DFT results

With BSE on r²SCAN, we obtain for CdPrPO (space group R3̄m) an oxygen K-edge XANES linear dichroic signal of 1.78 Mb and a BSE core-exciton binding energy of the first O K-edge peak of 0.4 eV.